Calculated properties

SmBaLiS$_{3}$ (Pnma, #62); DFT-r2SCAN; electron effective mass m* 0.50 m0
Hf$_{3}$Ba$_{8}$Sb$_{4}$O$_{24}$ (I4/mmm, #139); DFT-r2SCAN; electron effective mass m* 0.59 m0
Rb2LiLuSb2 (Ibam); r2SCAN+rVV10; electron effective mass m* 1.30 m0
Cr$_{3}$Sr$_{5}$O$_{12}$F (P2$_{1}$, #4); r2SCAN+U; electron effective mass m* 7.90 m0
Yb$_{2}$SrSbBr$_{3}$ (P4/mmm, #123); r2SCAN+rVV10; electron effective mass m* 0.33 m0
NiLiAsO$_{4}$ (Imma, #74); r2SCAN+U; electron effective mass m* 0.43 m0
PdZn$_{2}$F$_{6}$ (P$\bar{3}$1m, #162); DFT-r2SCAN; electron effective mass m* 23.00 m0
FrCeS2 (R-3m); r2SCAN+rVV10; electron effective mass m* 0.67 m0
La6N3S4Cl (Pnma); DFT-r2SCAN; electron effective mass m* 1.30 m0
rhombohedral KSeF₆ (R3̄m); DFT-r2SCAN; electron effective mass m* 7.20 m0
CsLi6BiO6 (R-3m); DFT-r2SCAN; electron effective mass m* 0.51 m0
UAg$_{2}$LiS$_{4}$ (P2/m, #10); DFT-r2SCAN; electron effective mass m* 4.60 m0
SrLa2ZnO5 (I4/mcm); DFT-r2SCAN; electron effective mass m* 0.95 m0
Al$_{14}$Ca$_{11}$O$_{32}$ (C2, #5); DFT-r2SCAN; electron effective mass m* 0.56 m0
Cd$_{2}$TlRb$_{2}$Br$_{7}$ (I4/mmm, #139); r2SCAN+rVV10; electron effective mass m* 0.40 m0
GaMnF$_{5}$ (Immm, #71); r2SCAN+U; electron effective mass m* 0.51 m0